When neutral V_Te in Zn₂TeSe [Cm, no. 8] (under Te-rich growth conditions, 2a site at x = 0.68, y = 0, z = 0.54) is calculated with r2SCAN+rVV10, the E_f (unrelaxed) is 4.37 eV and the change in net magnetisation is 0.0 μB. When the GaAl₃N₄ (001) surface [Pm, no. 6] (outermost layer AlN, subsurface AlN and AlN, from the bulk band edges) is calculated with r2SCAN meta-GGA, the E_vac − E_VBM is 6.1 eV. We ran r2SCAN with HSE06 band edges on Hᵢ in silver copper sulfide [Pnma, no. 62] (at the allowed chemical potentials that minimize its formation energy) and found that its E_form at the VBM (q = +1) is 1.03 eV and its E_form at the VBM (q = -1) is 2.25 eV. We ran r2SCAN meta-GGA on the L12 ZrIr₃ (110) surface [Pm3̄m, no. 221] (outermost layer half a plane of Ir, subsurface ZrIr) and found that its average surface stress (f_xx + f_yy)/2 (positive in tension) is 2.0 N/m. When F_Se in Cs₂Ac₂ZrSe₆ [C2/m, no. 12] (Wyckoff 8j, (x, y, z) = (0.21, 0.15, 0.69), defect E_f minimized over growth conditions) is calculated with r2SCAN+rVV10 with HSE06 band edges (remark: further charges may be stable), the midgap formation energy is 0.66 eV. When the BaPd₂Bi₂ (010) surface [P2₁/m, no. 11] (outermost layer BaPd₂Bi₂, subsurface BaPd₂Bi₂) is calculated with r2SCAN+rVV10, the Δz of surface Ba (positive away from the slab center) is -0.04 Å and the Δz of surface Bi (positive away from the slab center) is 0.20 Å. When interstitial Se in cinnabar-type HgSe [P3221] is calculated with r2SCAN+rVV10 with HSE06 band edges, the (2+/+) defect level above the top of the valence band is 0.17 eV, the (2+/+) defect level below the bottom of the conduction band is 1.25 eV, the (+/0) defect level above the top of the valence band is 0.39 eV and the donor ionization energy (+/0) is 1.03 eV. When the Si_Zr-Fᵢ associate in baddeleyite (zirconium dioxide) is calculated with PBE0 (remark: some electrons of Si_Zr–F_i(-3) may be the host's own; Si_Zr–F_i can rearrange into a lower defect), the (−/3−) defect level above the top of the valence band is 5.57 eV. We ran r2SCAN+rVV10 on the (100) surface plane of herzenbergite (tin(II) sulfide) (outermost layer Sn, subsurface S) and found that its cleavage energy is 33.3 meV/Å^2 and its average surface stress (f_xx + f_yy)/2 (positive in tension) is 0.1 N/m. When Sr3MgTa2O9 [P-3m1] is calculated with r2SCAN meta-GGA, the convex hull distance ΔE_hull is 10 meV/atom, the cohesive energy of the solid is 6.55 eV atom⁻¹, the ρ_calc is 6.84 g/cm^3 and the formation energy with SOC is -3.306 eV atom⁻¹. We ran r2SCAN meta-GGA on the (0001) surface of CaIn2P2 [P63/mmc] (ending in In over P, from the bulk band edges) and found that its E_vac − E_CBM is 3.5 eV. When nickel gallium sulfide [P3̄m1, no. 164] is calculated with HSE06 hybrid DFT, the computed band gap energy E_g of the free-standing monolayer is 2.25 eV. When V_Mo in WMo₃S₈ [P6̄m2, no. 187] (2h site at (1/3, 2/3, 0.25)) is calculated with r2SCAN+rVV10 with HSE06 band edges, the unpaired electron number in the q = 0 state is 0.00, the unpaired electron number in the q = -1 state is 1 and the unpaired electron number in the q = -2 state is 0.00. We ran r2SCAN meta-GGA on the NaAu₂ (110) surface [Fd3̄m, no. 227] (outermost layer half a plane of Au, subsurface NaAu) and found that its Δz of surface Au (positive away from the slab center) is -0.19 Å. When a chemically disordered alloy of Ag₃As₀.₂₅P₀.₇₅O₄ [P4̄3n, no. 218] is calculated with HSE06 hybrid DFT (remark: The cell didn't keep the structure that is given, since the atoms of one kind of site moved 0.28 Å together, so its values are those of a distorted form), the computed E_g is 1.9 eV. When interstitial O in TmOI [P4/nmm] is calculated with HSE06 hybrid DFT (remark: further charges may be stable; 4f levels left out), the (0/2−) defect level above the top of the valence band is 2.58 eV and the (0/2−) defect level below the bottom of the conduction band is 1.69 eV. We ran HSE06 hybrid DFT on V_Sn in Mg₂SnS₄ [Pnma, no. 62] (remark: further charges may be stable) and found that its (2+/0) defect level above the top of the valence band is 1.72 eV, its (2+/0) defect level below the bottom of the conduction band is 1.52 eV, its (0/2−) defect level above the top of the valence band is 2.28 eV, its (0/2−) defect level below the bottom of the conduction band is 0.97 eV, its (2−/4−) defect level above the top of the valence band is 2.72 eV and its (2−/4−) defect level below the bottom of the conduction band is 0.52 eV. When the Mg₂V₄O₉ (101̄) surface [C2/c, no. 15] (outermost layer half a plane of O, subsurface half a plane of O and O) is calculated with r2SCAN meta-GGA, the surface energy σ is 1.3 J/m2. When Y on Si's site in alpha-Si3N4 [P31c] (site 6c at 0.08 0.51 0) is calculated with r2SCAN with HSE06 band edges, the unpaired electron number in the q = +3 state is 0.00, the unpaired electron number in the q = +2 state is 1, the unpaired electron number in the q = 0 state is 1 and the unpaired electron number in the q = -1 state is 0.00. When the HoFe₂Ge₂ (001) surface [I4/mmm, no. 139] (outermost layer half a plane of Ho, subsurface Ge) is calculated with r2SCAN meta-GGA, the Δz of surface Ho (positive away from the slab center) is -0.38 Å. When the monoclinic Y₂MoO₆ (010) surface (outermost layer 2 O, subsurface 2 O, 2 O and Y, from the bulk band edges) is calculated with r2SCAN meta-GGA, the E_vac − E_CBM is 4.7 eV. We ran r2SCAN meta-GGA on the (100) surface of Sr2BN2F [Pnma] (ending in Sr over F, from the bulk band edges) and found that its E_vac − E_VBM is 3.0 eV. We ran r2SCAN+rVV10 on the (010) surface of Ba2SrAs4 [Fdd2] (ending in BaAs over SrAs2, from the bulk band edges) and found that its E_vac − E_CBM is 2.6 eV. We ran r2SCAN+rVV10 with HSE06 band edges on BaAgSb [P6₃/mmc, no. 194] (remark: only lower bounds) and found that its p-type doping limit above the VBM is -1.65 eV and its n-type Fermi-level limit below the conduction band edge is 0.11 eV.